Simulation summary

compound; space group; case; method; remark; result; measured
Sn3Sb2; P-3m1, #164; -; PBEsol; -; calculated electronic band gap 0.00 eV; Sn3Sb2 (phase not stated): band gap 0 eV (a metal, no gap)
HfV3P2; I4mm; -; r2SCAN; -; "a 3.552 angstrom; unit-cell edge length c 13.27 angstrom; ρ 7.802 g/cm^3; ⟨d_NN⟩ 2.501 angstrom; shortest Hf–neighbor distance in the first coordination shell 2.513 angstrom; longest Hf–X distance (X = first-shell neighbor) 2.587 angstrom"; -
InCuNiZr; F-43m, #216; -; PBEsol; -; E_f -0.38 eV/atom; -
MgSnS2; P63mc; -; PBE0; -; calculated E_g^dir 3.087 eV; -
As4Te5; P2_1/m, #11; -; MS0; -; calculated E_g^dir 0.804 eV; -
WSTe; P-6m2; -; rVV10; without LO-TO splitting; highest optical phonon frequency at Γ 384 cm^-1; -
HfV2C; Cmmm; on the lattice of HfTi2C; r2SCAN; -; "⟨d_NN⟩ 2.137 angstrom; average V-site bond length (2 nearest neighbors) 2.080 angstrom"; -
IrCsRb2Cl6; I4/m, #87; -; PBEsol; doubtful; effective mass of electrons 0.88 m₀; -
ordered CdSiP1.5As0.5; C2, #5; -; r2SCAN+D4; -; effective mass of electrons 0.34 m₀; -
Pb2NiRhCa; I-4m2, #119; -; SevenNet-l3i5 (machine-learned potential); doubtful: it relaxed to a cell whose proportions differ from the given one's by over 8%; V/N 23.0 A^3/atom; -
SnPb5Te6; P-3m1, #164; -; PBEsol; -; bulk modulus 45 GPa; -
ordered Mn2FeGe0.5Si0.5; P-4m2, #115; -; r2SCAN; doubtful; wavenumber of the lowest-lying optical phonon at the Brillouin zone centre (negative if imaginary) 125.6 cm^-1; -